1. HfZrAsP [#160], neutral Zr monovacancy, 28-atom supercell, referenced to the pure elements: GGA-PBEsol formation enthalpy 4.29 eV
2. Hf2BTe [#166], neutral B monovacancy, 28-atom supercell, referenced to the pure elements: GGA-PBEsol formation enthalpy 2.33 eV
3. Ga4NAs3 [#38], neutral Ga self-interstitial, 32-atom supercell, referenced to the pure elements: HSE (remark: doubtful: it includes the strain energy of another functional's geometry) formation enthalpy 0.59 eV
4. BaRuSbO6 [#149], neutral interstitial H, 27-atom supercell, referenced to the pure elements: r²SCAN formation enthalpy -0.51 eV
5. TaRhNi2 [#38], neutral Ni monovacancy (site 1 of 3), 32-atom supercell, referenced to the pure elements: GGA-PBEsol formation enthalpy 2.20 eV
6. TaWSe4 [P-6m2], neutral Ta vacancy, 24-atom cell, from the pure elements: rev-vdW-DF2 formation enthalpy 3.73 eV
7. In5Al3P3As5 [Pm], neutral As-on-P antisite (next to 3 Al and 1 In), 32-atom cell, from the pure elements: GGA-PBEsol formation enthalpy 0.11 eV
8. 2H-WS2 [#194], neutral S self-interstitial, supercell of 24 atoms, under tungsten-rich conditions: r2SCAN+D3(BJ) (remark: doubtful: the cells may differ in a second way, such as a distortion that only some of them made, so their differences needn't come from the stated change) formation enthalpy 4.43 eV
9. V5Cr [#65], neutral vanadium-on-Cr antisite defect, supercell of 24 atoms, under chromium-rich conditions: r²SCAN formation enthalpy -0.11 eV
10. CaFeSbO5 [#15], neutral Fe monovacancy, 32-atom supercell, referenced to the pure elements: HSE (remark: doubtful: it includes the strain energy of another functional's geometry) formation enthalpy 9.93 eV
11. WPt5 [#65], neutral W monovacancy, supercell of 36 atoms, under platinum-rich conditions: PET-OMat-S (machine-learned potential) formation enthalpy -0.13 eV
12. Ag4InBi [#216], neutral In-on-Bi antisite defect, 24-atom supercell, referenced to the pure elements: HSE (remark: doubtful: it includes the strain energy of another functional's geometry) formation enthalpy -0.03 eV